Calculated properties

At the PBEsol level, ordered Ga0.2Al0.8Sb0.4As0.6 [R3m] shows an E_f of -0.26 eV atom⁻¹.

At the PET-OMAD-S (machine-learned potential) level, Pd3Pt5 [Amm2] shows an E_f of 0.01 eV atom⁻¹.

According to PBEsol, KRb2Cu3P2 [R-3m] has an E_f of -0.27 eV atom⁻¹.

According to r²SCAN, Ca4Cu4As2BiSb [Imm2] has an E_f of -0.78 eV atom⁻¹.

According to r²SCAN, MgAgBi [P4/nmm] has an E_f of -0.12 eV atom⁻¹.

At the r²SCAN level, ordered Ba0.5Ca0.5N2 [C2] shows an E_f of -0.61 eV atom⁻¹.

At the r2SCAN+rVV10 level, Ti2MoSn [P4/mmm] shows an E_f of -0.36 eV atom⁻¹.

According to MACE-MPA-0 (machine-learned potential), ordered TiSi0.5Ge1.5 [C2] has an E_f of -0.44 eV atom⁻¹.

At the r²SCAN level, C5Ge4Si3 [P3m1] shows an E_f of 0.63 eV atom⁻¹.

According to r²SCAN, ordered Mg0.75Hg0.25S0.5Se0.5 [R3m] has an E_f of -1.20 eV atom⁻¹.

According to HSE06, PdZn5 [P-62m] has an E_f of -0.30 eV atom⁻¹.

At the PET-OMat-S (machine-learned potential) level, MgYPt4 [F-43m] shows an E_f of -0.93 eV atom⁻¹.

At the r2SCAN+SOC level, ordered Y2Si0.5Ge0.5S [I-4m2] shows an E_f of -1.70 eV atom⁻¹.

According to PBEsol, Sr2NBr [R3m] has an E_f of -1.42 eV atom⁻¹.

At the PBEsol+D3(BJ) level, ordered Ba2.5Sr0.5BPO3 [P-6m2] (remark: doubtful: it includes the strain energy of another functional's geometry) shows an E_f of -2.35 eV atom⁻¹.

At the HSE06 level, BaAuZnIn [R3m] shows an E_f of -0.45 eV atom⁻¹.

According to SevenNet-0 (machine-learned potential), Ba2BO3Br [P321] has an E_f of -2.71 eV atom⁻¹.

According to r²SCAN, Na2ZnSiS2Se2 [Fmm2] has an E_f of -0.97 eV atom⁻¹.

According to SevenNet-l3i5 (machine-learned potential), Cs2Sn2Br5I [Amm2] has an E_f of -1.29 eV atom⁻¹.

According to r2SCAN+rVV10, ordered Ta0.5Nb0.5OI2 [Cm] (remark: doubtful: it includes the strain energy of another functional's geometry) has an E_f of -1.64 eV atom⁻¹.

Measurements on Ca3N2 (Ia-3) find a formation enthalpy of -435 kJ/mol (298 K). According to r²SCAN, Ca3N2 [R-3c] has an E_f of -0.94 eV atom⁻¹.

At the WC level, ordered Mg0.25Hg0.75S [I-42m] shows an E_f of -0.47 eV atom⁻¹.

According to LDA, Cs4TlCl5 [I4] (remark: doubtful: it includes the strain energy of another functional's geometry) has an E_f of -1.90 eV atom⁻¹.

According to r2SCAN+D4, ordered Al0.25In0.75As0.25Sb0.75 [Pmm2] has an E_f of -0.26 eV atom⁻¹.

At the RPA@r2SCAN level, ScAl2Si2 [P-3m1] shows an E_f of -0.30 eV atom⁻¹.

At the PBEsol+D3(BJ) level, ordered AlAs0.25Sb0.75 [I-42m] (remark: doubtful: it includes the strain energy of another functional's geometry) shows an E_f of -0.10 eV atom⁻¹.

At the TM level, Ti2Nb4CN5 [P3m1] (remark: doubtful: it includes the strain energy of another functional's geometry) shows an E_f of -1.17 eV atom⁻¹.

According to PBEsol, TiAg2Al [Fm-3m] has an E_f of -0.13 eV atom⁻¹.

According to LDA, AgAuIn4 [P4/mmm] (remark: doubtful: it includes the strain energy of another functional's geometry) has an E_f of -0.16 eV atom⁻¹.

Experiment gives ZrSi (Pnma) a formation enthalpy of -37 kcal/mol (FeB type, 298 K). At the PET-OMAD-S (machine-learned potential) level, alpha-ZrSi [Pnma] shows an E_f of -1.03 eV atom⁻¹.

At the SevenNet-l3i5 (machine-learned potential) level, Na2YBiO4 [P2/m] shows an E_f of -2.05 eV atom⁻¹.

According to HSE06, Ba2SnMnO6 [Fm-3m] (remark: not the ground state) has an E_f of -2.19 eV atom⁻¹.